{"compound": "SnSi7", "space_group": "P-43m, #215", "system": "(001)-plane biaxial strain: -0.5%", "method": "PET-OMAD-S (machine-learned potential)", "volume [Å³/atom]": 21.5}